amorphous HfO2 with 6.7 OH per nm², reaction Hf(NMe2)4 → HfC8H24N4(H)* (in which the surface's O-H bond parts, with what it took from the surface in brackets; Hf(NMe2)4 = tetrakis(dimethylamido)hafnium) at a full inhibitor layer of butyltrihydroxysilane (bound by Si(nBu)(OH)3 + OH* → SiC4H11O3* + H2O; 4.2 per nm²), 1.19 nm² cell by r2SCAN+rVV10 (remark: not checked against measurements; from a constrained structure, not a true saddle; one patch of a glass that a learned potential made; the reference layer relaxed to a lower form; the top may be a constrained point on the way into the layer) → transition-state level, with the zero of energy at the separated reactants 0.15 eV
clean Cu(111) surface, (cyclopentadienyl)trimethoxohafnium adsorbed on a full inhibitor layer of aniline (bound by aniline → C6H6N* + ½ H2; 5.4 per nm²), at a gas pressure of 10 Pa, in a 1.48 nm² simulation cell by transition-state theory on rev-vdW-DF2//r2SCAN+rVV10 (remark: not checked against measurements; with estimated vibrations) → log₁₀ of the equilibrium fractional surface coverage of the undissociated molecule at 250 °C, reactions excluded -10.9
amorphous SiO2 with 4.1 OH per 100 Å² of surface, reaction O-H* + Mo(NMe2)4 → O-Mo(NMe2)3* + HNMe2 (Mo(NMe2)4 = tetrakis(dimethylamido)molybdenum) at a full inhibitor layer of bis(dimethylamino)dimethylsilane (bound by SiMe2(NMe2)2 + H* → SiC4H12N* + C2H7N; 2.1 per nm²), less one molecule per cell,, simulation cell cross-section 1.45 nm² by HSE06-D3(BJ)//r2SCAN+rVV10 (remark: not checked against measurements; one patch of a glass that a learned potential made; the reference layer relaxed to a lower form; the slab has a lower form) → transition-state level, with the zero of energy at the separated reactants -0.26 eV, E_a from the adsorbed state 0.58 eV, energy of the adsorbed products relative to the separated reactants -1.09 eV, reaction energy including product desorption, relative to the separated reactants -0.73 eV
bare TiN(100), reaction [C6H6N]* + Ru(cymene)(chd) → [C6H6N]Ru(cymene)* + chd (Ru(cymene)(chd) = (1,3-cyclohexadiene)(p-cymene)ruthenium) at a full inhibitor layer of aniline (bound by aniline → C6H6N* + ½ H2; 4.5 per nm²), 1.78 nm² cell by rev-vdW-DF2//r2SCAN+rVV10 (remark: not checked against measurements; from a constrained structure, not a true saddle) → transition-state level, with the zero of energy at the separated reactants 6.05 eV, E_a from the adsorbed state 6.60 eV